First-principles data

* hexagonal LuIr3B2 (P6/mmm), r2SCAN lattice parameters and atomic positions: r2SCAN + spin-orbit coupling (ρ₀λ)_a, constant mean free path 26.9 ×10⁻¹⁶ Ω m², c-axis ρ₀λ figure of merit in the constant-mean-free-path approximation 9.36 ×10⁻¹⁶ Ω m², ρ_0λ from the directionally averaged conductivity in the constant-mean-free-path approximation 16.6 ×10⁻¹⁶ Ω m²